First-principles data

When Hf1 Mo1 S8 Sn2 [C2/m, No. 12] is calculated with r2SCAN, the shortest distance from Sn to its first shell of neighbours is 2.577 Å and the longest distance from Sn to its first shell of neighbours is 2.609 Å.
When Bi2 In2 Sn1 [C2/m, No. 12] is calculated with r2SCAN, the shortest distance from Sn to its first shell of neighbours is 3.098 Å and the longest distance from Sn to its first shell of neighbours is 3.843 Å.
When Mg1 Sn5 [P$\bar{6}$2m, No. 189] (uniaxial [0001] strain of +0.75%) is calculated with PBEsol (remark: doubtful: the k-mesh, or the interpolation on it, may be too coarse), the shortest distance from Sn to its first shell of neighbours is 3.211 Å.
We ran r2SCAN on Br1 F1 O1 Sn2 [Cmme, No. 67] (remark: doubtful: the cell's symmetry or starting geometry may have kept it from a lower structure) and found that its shortest distance from Sn to its first shell of neighbours is 2.255 Å and its longest distance from Sn to its first shell of neighbours is 2.487 Å.